Relaxed structures from a DFT study of Ir(acac)3 adsorbed on Ir(211) precovered with 2.2 Si per nm²

They can include metastable forms and reference structures, such as a clean host or a free molecule. Learned potentials proposed many of the starting structures, and made any amorphous part.

A slab (Ir120Si4), relaxed in rev-vdW-DF2 with the first 60 atoms held:
124
Lattice="13.643 0 0 -2.7286 13.3674 0 0 0 25" pbc="T T F"
Ir 6.822 0 6
Ir -0.273 1.337 6
Ir 6.276 2.674 6
Ir -0.819 4.01 6
Ir 5.73 5.347 6
Ir -1.364 6.684 6
Ir 5.184 8.02 6
Ir -1.91 9.357 6
Ir 4.639 10.694 6
Ir -2.456 12.031 6
Ir 2.183 0.446 6.788
Ir 8.732 1.782 6.788
Ir 1.637 3.119 6.788
Ir 8.186 4.456 6.788
Ir 1.091 5.792 6.788
Ir 7.64 7.129 6.788
Ir 0.546 8.466 6.788
Ir 7.094 9.803 6.788
Ir 0 11.139 6.788
Ir 6.549 12.476 6.788
Ir 11.187 0.891 7.575
Ir 4.093 2.228 7.575
Ir 10.642 3.565 7.575
Ir 3.547 4.901 7.575
Ir 10.096 6.238 7.575
Ir 3.002 7.575 7.575
Ir 9.55 8.912 7.575
Ir 2.456 10.248 7.575
Ir 9.004 11.585 7.575
Ir 1.91 12.922 7.575
Ir 0 0 8.363
Ir 6.549 1.337 8.363
Ir -0.546 2.674 8.363
Ir 6.003 4.01 8.363
Ir -1.091 5.347 8.363
Ir 5.457 6.684 8.363
Ir -1.637 8.02 8.363
Ir 4.912 9.357 8.363
Ir -2.183 10.694 8.363
Ir 4.366 12.031 8.363
Ir 9.004 0.446 9.151
Ir 1.91 1.782 9.151
Ir 8.459 3.119 9.151
Ir 1.364 4.456 9.151
Ir 7.913 5.792 9.151
Ir 0.819 7.129 9.151
Ir 7.367 8.466 9.151
Ir 0.273 9.803 9.151
Ir 6.822 11.139 9.151
Ir -0.273 12.476 9.151
Ir 4.366 0.891 9.938
Ir 10.914 2.228 9.938
Ir 3.82 3.565 9.938
Ir 10.369 4.901 9.938
Ir 3.274 6.238 9.938
Ir 9.823 7.575 9.938
Ir 2.729 8.912 9.938
Ir 9.277 10.248 9.938
Ir 2.183 11.585 9.938
Ir 8.732 12.922 9.938
Ir 6.801 -0.001 10.703
Ir 13.345 1.331 10.667
Ir 6.245 2.682 10.69
Ir 12.801 4.008 10.706
Ir 5.71 5.328 10.687
Ir 12.249 6.694 10.691
Ir 5.162 8.014 10.705
Ir 11.712 9.34 10.69
Ir 4.61 10.69 10.666
Ir 11.163 12.025 10.709
Ir 2.145 0.433 11.482
Ir 8.699 1.768 11.483
Ir 1.592 3.119 11.477
Ir 8.149 4.448 11.471
Ir 1.06 5.781 11.481
Ir 7.601 7.13 11.475
Ir 0.51 8.461 11.468
Ir 7.058 9.792 11.486
Ir -0.035 11.138 11.478
Ir 6.506 12.476 11.487
Ir 11.174 0.888 12.272
Ir 4.1 2.224 12.272
Ir 10.64 3.563 12.253
Ir 3.534 4.902 12.268
Ir 10.104 6.24 12.269
Ir 3 7.571 12.253
Ir 9.535 8.913 12.268
Ir 2.461 10.253 12.273
Ir 9.001 11.583 12.255
Ir 1.884 12.92 12.259
Ir 0.008 0.035 13.102
Ir 6.546 1.387 13.1
Ir -0.537 2.639 13.089
Ir 6.004 4.011 13.128
Ir -1.083 5.397 13.1
Ir 5.465 6.638 13.099
Ir -1.637 8.023 13.129
Ir 4.92 9.395 13.088
Ir -2.166 10.658 13.108
Ir 4.381 11.996 13.091
Ir 1.923 1.795 13.799
Ir 8.478 3.138 13.809
Ir 7.908 5.783 13.79
Ir 0.838 7.157 13.808
Ir 0.261 9.783 13.792
Ir 6.86 11.152 13.817
Ir 8.926 0.433 13.912
Ir 1.305 4.439 13.911
Ir 7.305 8.44 13.911
Ir -0.3 12.46 13.909
Ir 4.309 0.894 14.544
Ir 10.863 2.209 14.54
Ir 3.735 3.548 14.515
Ir 10.32 4.913 14.538
Ir 3.217 6.213 14.536
Ir 9.733 7.549 14.511
Ir 2.691 8.92 14.542
Ir 9.226 10.214 14.54
Ir 2.14 11.559 14.544
Ir 8.679 12.928 14.545
Si 12.574 3.957 15.056
Si 4.938 7.97 15.057
Si 10.923 11.978 15.062
Si 3.85 13.316 15.053

A slab (Ir120Si4), relaxed in rev-vdW-DF2 with the first 60 atoms held:
124
Lattice="13.643 0 0 -2.7286 13.3674 0 0 0 25" pbc="T T F"
Ir 6.822 0 6
Ir -0.273 1.337 6
Ir 6.276 2.674 6
Ir -0.819 4.01 6
Ir 5.73 5.347 6
Ir -1.364 6.684 6
Ir 5.184 8.02 6
Ir -1.91 9.357 6
Ir 4.639 10.694 6
Ir -2.456 12.031 6
Ir 2.183 0.446 6.788
Ir 8.732 1.782 6.788
Ir 1.637 3.119 6.788
Ir 8.186 4.456 6.788
Ir 1.091 5.792 6.788
Ir 7.64 7.129 6.788
Ir 0.546 8.466 6.788
Ir 7.094 9.803 6.788
Ir 0 11.139 6.788
Ir 6.549 12.476 6.788
Ir 11.187 0.891 7.575
Ir 4.093 2.228 7.575
Ir 10.642 3.565 7.575
Ir 3.547 4.901 7.575
Ir 10.096 6.238 7.575
Ir 3.002 7.575 7.575
Ir 9.55 8.912 7.575
Ir 2.456 10.248 7.575
Ir 9.004 11.585 7.575
Ir 1.91 12.922 7.575
Ir 0 0 8.363
Ir 6.549 1.337 8.363
Ir -0.546 2.674 8.363
Ir 6.003 4.01 8.363
Ir -1.091 5.347 8.363
Ir 5.457 6.684 8.363
Ir -1.637 8.02 8.363
Ir 4.912 9.357 8.363
Ir -2.183 10.694 8.363
Ir 4.366 12.031 8.363
Ir 9.004 0.446 9.151
Ir 1.91 1.782 9.151
Ir 8.459 3.119 9.151
Ir 1.364 4.456 9.151
Ir 7.913 5.792 9.151
Ir 0.819 7.129 9.151
Ir 7.367 8.466 9.151
Ir 0.273 9.803 9.151
Ir 6.822 11.139 9.151
Ir -0.273 12.476 9.151
Ir 4.366 0.891 9.938
Ir 10.914 2.228 9.938
Ir 3.82 3.565 9.938
Ir 10.369 4.901 9.938
Ir 3.274 6.238 9.938
Ir 9.823 7.575 9.938
Ir 2.729 8.912 9.938
Ir 9.277 10.248 9.938
Ir 2.183 11.585 9.938
Ir 8.732 12.922 9.938
Ir 13.345 1.345 10.689
Ir 6.247 2.682 10.688
Ir 12.799 3.991 10.692
Ir 5.706 5.331 10.69
Ir 12.256 6.68 10.708
Ir 5.166 8.016 10.701
Ir 11.707 9.353 10.668
Ir 4.608 10.688 10.667
Ir 11.161 12.029 10.71
Ir 4.073 13.365 10.703
Ir 2.151 0.433 11.479
Ir 8.697 1.768 11.476
Ir 1.6 3.113 11.463
Ir 8.149 4.45 11.472
Ir 1.056 5.793 11.48
Ir 7.604 7.131 11.484
Ir 0.508 8.456 11.482
Ir 7.055 9.789 11.489
Ir -0.041 11.136 11.482
Ir 6.505 12.473 11.49
Ir 11.177 0.885 12.268
Ir 4.102 2.221 12.268
Ir 10.649 3.568 12.268
Ir 3.554 4.912 12.269
Ir 10.095 6.242 12.255
Ir 2.977 7.57 12.259
Ir 9.534 8.911 12.273
Ir 2.461 10.249 12.278
Ir 9 11.586 12.256
Ir 1.886 12.919 12.259
Ir 0.005 0.042 13.111
Ir 6.539 1.379 13.098
Ir 13.093 2.669 13.129
Ir 6.012 4.01 13.124
Ir -1.062 5.306 13.11
Ir 5.475 6.635 13.103
Ir -1.632 8.056 13.098
Ir 4.91 9.393 13.09
Ir -2.165 10.665 13.101
Ir 4.382 11.997 13.095
Ir 1.902 1.804 13.793
Ir 8.454 3.125 13.792
Ir 1.372 4.431 13.792
Ir 7.94 5.785 13.808
Ir 0.278 9.803 13.801
Ir 6.86 11.144 13.818
Ir 8.933 0.441 13.914
Ir 0.788 7.123 13.916
Ir 7.289 8.446 13.914
Ir -0.301 12.469 13.911
Ir 4.305 0.902 14.542
Ir 10.82 2.214 14.51
Ir 3.747 3.549 14.511
Ir 10.328 4.873 14.537
Ir 3.223 6.205 14.541
Ir 9.769 7.573 14.541
Ir 2.682 8.911 14.548
Ir 9.232 10.222 14.544
Ir 2.141 11.567 14.548
Ir 8.67 12.934 14.541
Si 12.027 6.639 15.06
Si 4.943 7.97 15.054
Si 10.92 11.976 15.063
Si 3.85 13.319 15.056

A slab (Ir120Si4), relaxed in rev-vdW-DF2 with the first 60 atoms held:
124
Lattice="13.643 0 0 -2.7286 13.3674 0 0 0 25" pbc="T T F"
Ir 6.822 0 6
Ir -0.273 1.337 6
Ir 6.276 2.674 6
Ir -0.819 4.01 6
Ir 5.73 5.347 6
Ir -1.364 6.684 6
Ir 5.184 8.02 6
Ir -1.91 9.357 6
Ir 4.639 10.694 6
Ir -2.456 12.031 6
Ir 2.183 0.446 6.788
Ir 8.732 1.782 6.788
Ir 1.637 3.119 6.788
Ir 8.186 4.456 6.788
Ir 1.091 5.792 6.788
Ir 7.64 7.129 6.788
Ir 0.546 8.466 6.788
Ir 7.094 9.803 6.788
Ir 0 11.139 6.788
Ir 6.549 12.476 6.788
Ir 11.187 0.891 7.575
Ir 4.093 2.228 7.575
Ir 10.642 3.565 7.575
Ir 3.547 4.901 7.575
Ir 10.096 6.238 7.575
Ir 3.002 7.575 7.575
Ir 9.55 8.912 7.575
Ir 2.456 10.248 7.575
Ir 9.004 11.585 7.575
Ir 1.91 12.922 7.575
Ir 0 0 8.363
Ir 6.549 1.337 8.363
Ir -0.546 2.674 8.363
Ir 6.003 4.01 8.363
Ir -1.091 5.347 8.363
Ir 5.457 6.684 8.363
Ir -1.637 8.02 8.363
Ir 4.912 9.357 8.363
Ir -2.183 10.694 8.363
Ir 4.366 12.031 8.363
Ir 9.004 0.446 9.151
Ir 1.91 1.782 9.151
Ir 8.459 3.119 9.151
Ir 1.364 4.456 9.151
Ir 7.913 5.792 9.151
Ir 0.819 7.129 9.151
Ir 7.367 8.466 9.151
Ir 0.273 9.803 9.151
Ir 6.822 11.139 9.151
Ir -0.273 12.476 9.151
Ir 4.366 0.891 9.938
Ir 10.914 2.228 9.938
Ir 3.82 3.565 9.938
Ir 10.369 4.901 9.938
Ir 3.274 6.238 9.938
Ir 9.823 7.575 9.938
Ir 2.729 8.912 9.938
Ir 9.277 10.248 9.938
Ir 2.183 11.585 9.938
Ir 8.732 12.922 9.938
Ir 6.796 0.01 10.688
Ir 13.341 1.332 10.667
Ir 6.249 2.654 10.692
Ir 12.801 4.011 10.71
Ir 5.712 5.341 10.702
Ir 12.253 6.693 10.688
Ir 5.156 8.015 10.667
Ir 11.706 9.338 10.692
Ir 4.615 10.695 10.71
Ir 11.17 12.024 10.702
Ir 2.143 0.431 11.479
Ir 8.695 1.775 11.47
Ir 1.597 3.117 11.484
Ir 8.149 4.455 11.485
Ir 1.06 5.782 11.478
Ir 7.6 7.114 11.48
Ir 0.51 8.459 11.47
Ir 7.054 9.801 11.484
Ir -0.037 11.138 11.485
Ir 6.517 12.466 11.478
Ir 11.193 0.89 12.273
Ir 4.099 2.234 12.273
Ir 10.639 3.57 12.255
Ir 3.525 4.896 12.259
Ir 10.083 6.234 12.269
Ir 3.007 7.574 12.273
Ir 9.556 8.917 12.273
Ir 2.453 10.254 12.255
Ir 8.983 11.58 12.259
Ir 1.897 12.917 12.269
Ir -0.005 0.033 13.089
Ir 6.549 1.334 13.126
Ir -0.518 2.644 13.101
Ir 6.023 3.964 13.106
Ir -1.091 5.388 13.108
Ir 5.452 6.717 13.089
Ir -1.637 8.018 13.126
Ir 4.939 9.327 13.1
Ir -2.162 10.648 13.106
Ir 4.366 12.071 13.107
Ir 8.985 0.458 13.794
Ir 1.93 1.776 13.801
Ir 8.486 3.103 13.809
Ir 0.799 7.142 13.794
Ir 7.387 8.459 13.801
Ir 0.301 9.787 13.809
Ir 1.332 4.458 13.914
Ir 7.843 5.782 13.918
Ir 6.788 11.142 13.915
Ir -0.342 12.466 13.917
Ir 4.281 0.87 14.516
Ir 10.88 2.207 14.543
Ir 3.769 3.539 14.543
Ir 10.304 4.902 14.538
Ir 3.222 6.245 14.546
Ir 9.737 7.553 14.516
Ir 2.695 8.891 14.543
Ir 9.226 10.223 14.543
Ir 2.119 11.586 14.538
Ir 8.679 12.929 14.546
Si 12.572 3.963 15.062
Si 5.486 5.3 15.055
Si 4.388 10.647 15.062
Si 10.942 11.984 15.055

A slab (Ir120Si4), relaxed in rev-vdW-DF2 with the first 60 atoms held:
124
Lattice="13.643 0 0 -2.7286 13.3674 0 0 0 25" pbc="T T F"
Ir 6.822 0 6
Ir -0.273 1.337 6
Ir 6.276 2.674 6
Ir -0.819 4.01 6
Ir 5.73 5.347 6
Ir -1.364 6.684 6
Ir 5.184 8.02 6
Ir -1.91 9.357 6
Ir 4.639 10.694 6
Ir -2.456 12.031 6
Ir 2.183 0.446 6.788
Ir 8.732 1.782 6.788
Ir 1.637 3.119 6.788
Ir 8.186 4.456 6.788
Ir 1.091 5.792 6.788
Ir 7.64 7.129 6.788
Ir 0.546 8.466 6.788
Ir 7.094 9.803 6.788
Ir 0 11.139 6.788
Ir 6.549 12.476 6.788
Ir 11.187 0.891 7.575
Ir 4.093 2.228 7.575
Ir 10.642 3.565 7.575
Ir 3.547 4.901 7.575
Ir 10.096 6.238 7.575
Ir 3.002 7.575 7.575
Ir 9.55 8.912 7.575
Ir 2.456 10.248 7.575
Ir 9.004 11.585 7.575
Ir 1.91 12.922 7.575
Ir 0 0 8.363
Ir 6.549 1.337 8.363
Ir -0.546 2.674 8.363
Ir 6.003 4.01 8.363
Ir -1.091 5.347 8.363
Ir 5.457 6.684 8.363
Ir -1.637 8.02 8.363
Ir 4.912 9.357 8.363
Ir -2.183 10.694 8.363
Ir 4.366 12.031 8.363
Ir 9.004 0.446 9.151
Ir 1.91 1.782 9.151
Ir 8.459 3.119 9.151
Ir 1.364 4.456 9.151
Ir 7.913 5.792 9.151
Ir 0.819 7.129 9.151
Ir 7.367 8.466 9.151
Ir 0.273 9.803 9.151
Ir 6.822 11.139 9.151
Ir -0.273 12.476 9.151
Ir 4.366 0.891 9.938
Ir 10.914 2.228 9.938
Ir 3.82 3.565 9.938
Ir 10.369 4.901 9.938
Ir 3.274 6.238 9.938
Ir 9.823 7.575 9.938
Ir 2.729 8.912 9.938
Ir 9.277 10.248 9.938
Ir 2.183 11.585 9.938
Ir 8.732 12.922 9.938
Ir 13.352 1.317 10.692
Ir 6.251 2.684 10.681
Ir 12.807 4.005 10.707
Ir 5.703 5.347 10.658
Ir 12.248 6.695 10.694
Ir 5.16 8.015 10.703
Ir 11.711 9.357 10.715
Ir 4.613 10.684 10.657
Ir 11.162 12.023 10.718
Ir 4.074 13.353 10.679
Ir 2.15 0.44 11.476
Ir 8.697 1.777 11.503
Ir 1.599 3.118 11.487
Ir 8.147 4.445 11.485
Ir 1.053 5.778 11.487
Ir 7.599 7.126 11.475
Ir 0.51 8.46 11.468
Ir 7.06 9.79 11.475
Ir -0.026 11.135 11.461
Ir 6.506 12.477 11.481
Ir 11.177 0.897 12.269
Ir 4.087 2.223 12.266
Ir 10.621 3.556 12.256
Ir 3.525 4.899 12.275
Ir 10.107 6.234 12.269
Ir 2.995 7.57 12.256
Ir 9.544 8.913 12.264
Ir 2.458 10.247 12.271
Ir 9.018 11.59 12.266
Ir 1.904 12.93 12.263
Ir 6.559 1.342 13.059
Ir -0.534 2.621 13.108
Ir 6 4.054 13.068
Ir -1.097 5.395 13.101
Ir 5.468 6.656 13.09
Ir -1.639 8.026 13.141
Ir 4.921 9.391 13.09
Ir 4.38 11.988 13.058
Ir -2.719 13.364 13.141
Ir -2.178 10.7 13.151
Ir 1.93 1.766 13.811
Ir 7.927 5.808 13.797
Ir 0.832 7.156 13.811
Ir 0.234 9.8 13.785
Ir 6.853 11.143 13.795
Ir -0.27 12.469 13.802
Ir 8.947 0.415 13.934
Ir 8.417 3.125 13.936
Ir 1.285 4.438 13.913
Ir 7.324 8.453 13.899
Ir 10.853 2.2 14.545
Ir 3.76 3.569 14.542
Ir 10.314 4.907 14.545
Ir 3.212 6.217 14.54
Ir 9.747 7.565 14.512
Ir 2.675 8.924 14.539
Ir 9.199 10.23 14.51
Ir 2.143 11.557 14.537
Ir 8.652 12.898 14.515
Ir 4.403 0.896 14.59
Si 6.056 2.768 15.081
Si 12.575 3.954 15.053
Si 4.913 7.965 15.055
Si 3.935 13.199 15.077

A slab (C15H21Ir121O6Si4), relaxed in rev-vdW-DF2 with the first 60 atoms held:
167
Lattice="13.643 0 0 -2.7286 13.3674 0 0 0 30" pbc="T T F"
Ir 6.822 0 6
Ir -0.273 1.337 6
Ir 6.276 2.674 6
Ir -0.819 4.01 6
Ir 5.73 5.347 6
Ir -1.364 6.684 6
Ir 5.184 8.02 6
Ir -1.91 9.357 6
Ir 4.639 10.694 6
Ir -2.456 12.031 6
Ir 2.183 0.446 6.788
Ir 8.732 1.782 6.788
Ir 1.637 3.119 6.788
Ir 8.186 4.456 6.788
Ir 1.091 5.792 6.788
Ir 7.64 7.129 6.788
Ir 0.546 8.466 6.788
Ir 7.094 9.803 6.788
Ir 0 11.139 6.788
Ir 6.549 12.476 6.788
Ir 11.187 0.891 7.575
Ir 4.093 2.228 7.575
Ir 10.642 3.565 7.575
Ir 3.547 4.901 7.575
Ir 10.096 6.238 7.575
Ir 3.002 7.575 7.575
Ir 9.55 8.912 7.575
Ir 2.456 10.248 7.575
Ir 9.004 11.585 7.575
Ir 1.91 12.922 7.575
Ir 0 0 8.363
Ir 6.549 1.337 8.363
Ir -0.546 2.674 8.363
Ir 6.003 4.01 8.363
Ir -1.091 5.347 8.363
Ir 5.457 6.684 8.363
Ir -1.637 8.02 8.363
Ir 4.912 9.357 8.363
Ir -2.183 10.694 8.363
Ir 4.366 12.031 8.363
Ir 9.004 0.446 9.151
Ir 1.91 1.782 9.151
Ir 8.459 3.119 9.151
Ir 1.364 4.456 9.151
Ir 7.913 5.792 9.151
Ir 0.819 7.129 9.151
Ir 7.367 8.466 9.151
Ir 0.273 9.803 9.151
Ir 6.822 11.139 9.151
Ir -0.273 12.476 9.151
Ir 4.366 0.891 9.938
Ir 10.914 2.228 9.938
Ir 3.82 3.565 9.938
Ir 10.369 4.901 9.938
Ir 3.274 6.238 9.938
Ir 9.823 7.575 9.938
Ir 2.729 8.912 9.938
Ir 9.277 10.248 9.938
Ir 2.183 11.585 9.938
Ir 8.732 12.922 9.938
Ir 13.347 1.332 10.659
Ir 6.244 2.678 10.685
Ir 12.801 4.009 10.704
Ir 5.709 5.329 10.685
Ir 12.247 6.693 10.693
Ir 5.16 8.013 10.711
Ir 11.711 9.339 10.694
Ir 4.612 10.674 10.686
Ir 11.169 12.025 10.7
Ir 4.072 13.363 10.701
Ir 2.151 0.441 11.487
Ir 8.697 1.763 11.478
Ir 1.601 3.118 11.478
Ir 8.16 4.452 11.463
Ir 1.067 5.786 11.483
Ir 7.603 7.137 11.489
Ir 0.511 8.463 11.468
Ir 7.062 9.783 11.498
Ir -0.032 11.141 11.481
Ir 6.505 12.47 11.481
Ir 9.011 11.582 12.25
Ir 11.173 0.886 12.258
Ir 4.096 2.256 12.309
Ir 10.638 3.569 12.252
Ir 3.53 4.901 12.298
Ir 10.103 6.25 12.289
Ir 2.993 7.559 12.276
Ir 9.549 8.909 12.282
Ir 2.463 10.25 12.276
Ir 1.884 12.929 12.258
Ir 0.012 0.035 13.081
Ir 6.546 1.38 13.095
Ir -0.537 2.624 13.086
Ir 6.027 4.015 13.077
Ir -1.083 5.393 13.102
Ir 5.46 6.64 13.094
Ir 11.991 8.019 13.138
Ir 4.936 9.386 13.146
Ir -2.164 10.659 13.094
Ir 4.38 11.996 13.094
Ir 1.943 1.801 13.81
Ir 8.476 3.125 13.803
Ir 1.287 4.409 13.845
Ir 7.902 5.755 13.765
Ir 0.796 7.172 13.797
Ir 0.254 9.79 13.794
Ir 6.86 11.166 13.803
Ir 8.927 0.433 13.916
Ir -0.306 12.463 13.925
Ir 7.351 8.486 13.992
Ir 4.318 0.864 14.546
Ir 10.864 2.198 14.533
Ir 10.33 4.873 14.527
Ir 9.268 10.277 14.529
Ir 2.138 11.559 14.545
Ir 8.692 12.943 14.536
Ir 3.874 3.585 14.617
Ir 3.116 6.223 14.619
Ir 9.698 7.518 14.61
Ir 2.656 8.938 14.557
Si 4.81 7.85 15.025
Si 12.581 3.933 15.056
Si 10.971 12.016 15.06
Si 3.862 13.319 15.057
C 7.188 8.303 16.105
O 5.904 7.554 16.334
O 4.848 4.29 16.465
H 1.579 5.081 16.522
C 8.467 7.581 16.503
H 6.186 10.207 16.478
C 3.494 4.104 16.616
C 2.645 5.34 16.584
H 7.933 10.226 16.793
C 7.021 9.609 16.876
H 9.151 8.273 17.021
C 8.59 6.259 17.072
O 7.672 5.372 17.199
H 0.91 7.256 17.16
H 2.042 2.68 17.327
H 10.174 4.835 17.35
H 3.741 2.131 17.448
H 10.719 6.541 17.437
C 2.854 6.403 17.534
C 3.072 2.996 17.551
Ir 5.745 5.877 17.574
C 9.904 5.85 17.683
C 1.713 7.304 17.906
H 6.83 9.38 17.937
H 2.059 8.342 18.008
O 3.949 6.614 18.156
H 3.115 3.357 18.596
O 5.696 4.341 18.846
H 9.761 5.8 18.779
H 1.317 6.98 18.884
O 6.537 7.185 18.861
C 6.21 4.416 20.02
C 6.893 6.836 20.052
H 6.814 2.383 20.266
H 8.349 8.386 20.309
C 6.776 5.56 20.611
H 5.147 2.711 20.76
C 6.169 3.116 20.775
C 7.487 7.966 20.849
H 6.746 8.773 20.95
H 7.151 5.442 21.627
H 6.504 3.232 21.812
H 7.805 7.642 21.845

A slab (C15H21Ir121O6Si4), relaxed in rev-vdW-DF2 with the first 60 atoms held:
167
Lattice="13.643 0 0 -2.7286 13.3674 0 0 0 30" pbc="T T F"
Ir 6.822 0 6
Ir -0.273 1.337 6
Ir 6.276 2.674 6
Ir -0.819 4.01 6
Ir 5.73 5.347 6
Ir -1.364 6.684 6
Ir 5.184 8.02 6
Ir -1.91 9.357 6
Ir 4.639 10.694 6
Ir -2.456 12.031 6
Ir 2.183 0.446 6.788
Ir 8.732 1.782 6.788
Ir 1.637 3.119 6.788
Ir 8.186 4.456 6.788
Ir 1.091 5.792 6.788
Ir 7.64 7.129 6.788
Ir 0.546 8.466 6.788
Ir 7.094 9.803 6.788
Ir 0 11.139 6.788
Ir 6.549 12.476 6.788
Ir 11.187 0.891 7.575
Ir 4.093 2.228 7.575
Ir 10.642 3.565 7.575
Ir 3.547 4.901 7.575
Ir 10.096 6.238 7.575
Ir 3.002 7.575 7.575
Ir 9.55 8.912 7.575
Ir 2.456 10.248 7.575
Ir 9.004 11.585 7.575
Ir 1.91 12.922 7.575
Ir 0 0 8.363
Ir 6.549 1.337 8.363
Ir -0.546 2.674 8.363
Ir 6.003 4.01 8.363
Ir -1.091 5.347 8.363
Ir 5.457 6.684 8.363
Ir -1.637 8.02 8.363
Ir 4.912 9.357 8.363
Ir -2.183 10.694 8.363
Ir 4.366 12.031 8.363
Ir 9.004 0.446 9.151
Ir 1.91 1.782 9.151
Ir 8.459 3.119 9.151
Ir 1.364 4.456 9.151
Ir 7.913 5.792 9.151
Ir 0.819 7.129 9.151
Ir 7.367 8.466 9.151
Ir 0.273 9.803 9.151
Ir 6.822 11.139 9.151
Ir -0.273 12.476 9.151
Ir 4.366 0.891 9.938
Ir 10.914 2.228 9.938
Ir 3.82 3.565 9.938
Ir 10.369 4.901 9.938
Ir 3.274 6.238 9.938
Ir 9.823 7.575 9.938
Ir 2.729 8.912 9.938
Ir 9.277 10.248 9.938
Ir 2.183 11.585 9.938
Ir 8.732 12.922 9.938
Ir 13.35 1.331 10.663
Ir 6.245 2.676 10.687
Ir 12.799 4.007 10.702
Ir 5.707 5.326 10.683
Ir 12.249 6.695 10.687
Ir 5.16 8.014 10.698
Ir 11.715 9.342 10.693
Ir 4.606 10.697 10.676
Ir 11.164 12.024 10.708
Ir 4.065 13.362 10.703
Ir 2.156 0.436 11.485
Ir 8.7 1.767 11.484
Ir 1.596 3.12 11.472
Ir 8.152 4.448 11.473
Ir 1.059 5.781 11.474
Ir 7.6 7.13 11.475
Ir 0.516 8.463 11.469
Ir 7.058 9.792 11.488
Ir -0.023 11.143 11.483
Ir 6.511 12.481 11.492
Ir 10.641 3.563 12.249
Ir 11.185 0.889 12.262
Ir 4.09 2.235 12.296
Ir 3.535 4.869 12.294
Ir 10.112 6.243 12.268
Ir 3.002 7.56 12.25
Ir 9.535 8.914 12.268
Ir 2.46 10.272 12.299
Ir 9.003 11.584 12.253
Ir 1.872 12.911 12.344
Ir 0.009 0.03 13.106
Ir 6.547 1.422 13.073
Ir 13.102 2.642 13.098
Ir 6.01 4.021 13.09
Ir -1.087 5.39 13.095
Ir 5.468 6.633 13.077
Ir -1.637 8.021 13.126
Ir 4.919 9.391 13.082
Ir -2.16 10.655 13.125
Ir 4.397 11.985 13.092
Ir 1.883 1.793 13.77
Ir 8.491 3.139 13.812
Ir 7.915 5.787 13.792
Ir 0.827 7.145 13.805
Ir 0.266 9.778 13.787
Ir 6.861 11.151 13.823
Ir 8.919 0.439 13.936
Ir 1.303 4.452 13.88
Ir 7.302 8.437 13.922
Ir -0.31 12.454 13.884
Ir 10.861 2.206 14.54
Ir 10.322 4.917 14.539
Ir 3.21 6.224 14.525
Ir 9.736 7.553 14.511
Ir 2.687 8.861 14.52
Ir 9.224 10.211 14.541
Ir 8.67 12.931 14.541
Ir 4.328 0.905 14.562
Ir 3.777 3.561 14.639
Ir 2.23 11.526 14.716
Si 6.612 0.049 14.984
Si 4.966 7.943 15.03
Si 12.557 3.961 15.061
Si 10.896 11.979 15.075
H 7.086 4.983 15.986
H 5.429 11.02 16.267
O 3.896 1.387 16.582
H 1.342 2.102 16.614
C 3.406 2.709 16.576
C 3.382 11.679 16.575
C 4.356 3.789 16.736
O 3.745 13.091 16.724
H 1.962 10.143 16.946
C 2.045 11.238 16.905
C 5.772 3.675 17.041
H 3.935 4.754 17.041
C 6.618 4.897 16.995
H 4.336 9.794 16.979
C 4.582 10.863 16.956
H 1.615 3.802 17.08
H 6.02 5.808 17.137
C 2.019 2.783 17.154
H -0.949 11.636 17.302
O 6.369 2.602 17.409
H 7.436 4.833 17.724
H -0.193 10.097 17.748
C 1.091 11.835 17.802
Ir 5.328 0.959 17.962
C -0.228 11.165 17.999
H 4.897 11.188 17.963
H 2.059 2.47 18.211
O 1.306 12.877 18.502
H -0.594 11.322 19.021
O 4.317 2.138 19.213
O 6.778 0.479 19.269
C 6.862 1.024 20.427
C 4.766 2.418 20.393
H 3.75 4.294 20.567
H 8.981 0.922 20.667
C 5.941 1.935 20.977
C 3.877 3.368 21.148
C 8.077 0.611 21.211
H 2.878 2.922 21.266
H 5.381 12.882 21.29
H 6.163 2.299 21.979
H 4.282 3.612 22.136
H 8.089 1.05 22.214
